Calculated properties

Compound	System	Method	Remark	Solution energy (against bulk Ir) [eV]	Solution energy (against a free Ir atom) [eV]
an extra Ir atom in amorphous Si3N4	charge +3, Fermi level at mid-gap, mean over cells' lowest sites	r²SCAN	not checked against measurements; a learned potential made the glass; charge or spin leaves the guest in some cells; an electronic state is unsure; the guest binds to a flaw of the glass in some cells	6.17	-0.94